the reaction Ru(Me-amd)2(CO)2* + H* → Ru(Me-amd)(CO)2* + HMe-amd* on Ru(0001) (HMe-amd: N,N'-dimethylacetamidine, Me-amd: N,N'-dimethylacetamidinate) was studied in r2SCAN+rVV10//rev-vdW-DF2 (remark: the same calculation in rev-vdW-DF2 missed its lab check; the saddle is only one stage's, and another may be higher; DFT didn't follow the whole path), where its activation barrier from the separately adsorbed reactants equals 0.88 eV.
Within optB88-vdW//rev-vdW-DF2, the reaction Ir(chd)* + O* → Ir(cyclo[CH2CHCHCHCHCH])* + OH* on Ir(211) (chd: 1,3-cyclohexadiene) (remark: the same calculation in rev-vdW-DF2 missed its lab check) is found to have an activation barrier from the separately adsorbed reactants of 1.40 eV.
the reaction Rh(MeCp)* + O* → Rh* + cyclo[C(CH3)(O)CHCHCHCH]* on Rh(211) was studied in r2SCAN+rVV10//rev-vdW-DF2 (remark: the same calculation in rev-vdW-DF2 missed its lab check; the saddle is only one stage's, and another may be higher; a much lower path may exist; DFT didn't follow the whole path; the slab's lower magnetic state isn't used), where its activation barrier from the separately adsorbed reactants equals 2.24 eV.
the step HCOOH* + O* → HCOO* + OH* on Mo(110) with a preadsorbed O coverage of 6.2 nm⁻² (1.12 nm² surface supercell) was studied in r2SCAN+rVV10//rev-vdW-DF2 (remark: the same calculation in rev-vdW-DF2 missed its lab check on clean surfaces' barriers; the layer rearranges into a higher form than its reference, and a lower one may exist), where its activation barrier from the separately adsorbed reactants equals 0.15 eV, its reverse activation barrier from the separately adsorbed products equals 0.57 eV and its energy of the transition state less that on the clean surface, both relative to the gas equals 0.72 eV.
Within r2SCAN+rVV10//rev-vdW-DF2, the surface reaction CH3N(C)CH2CN(CH3)CH3(ads) + O(ads) → CH3N(C)CH2CN(CH2)CH3(ads) + OH(ads) on Ni(111) (remark: the same calculation in rev-vdW-DF2 missed its lab check) is found to have an activation barrier from the separately adsorbed reactants of 1.31 eV.
Within optB88-vdW//rev-vdW-DF2, the reaction Al(CH3CH(CH2)CH3)3I* + TiI3* → Al(CH3CH(CH2)CH3)2I* + Ti(CH3CH(CH2)CH3)I3* on Al-terminated γ-TiAl(110) (remark: the same calculation in rev-vdW-DF2 missed its lab check) is found to have an activation barrier from the separately adsorbed reactants of 1.13 eV.
Within r2SCAN+rVV10//rev-vdW-DF2, the surface reaction WCl2(ads) + H(ads) → WCl(ads) + HCl(ads) on W(110) (remark: the same calculation in rev-vdW-DF2 missed its lab check; only an estimate, as no saddle converged) is found to have an activation barrier from the separately adsorbed reactants of 3.01 eV.
the surface reaction CH3C(CH3)NC(CH3)NC(CH2)CH2(ads) + O(ads) → CH3C(CH2)NC(CH3)NC(CH2)CH2(ads) + OH(ads) on Cu(111) was studied in r2SCAN+rVV10//rev-vdW-DF2 (remark: the same calculation in rev-vdW-DF2 missed its lab check), where its activation barrier from the separately adsorbed reactants equals 0.16 eV.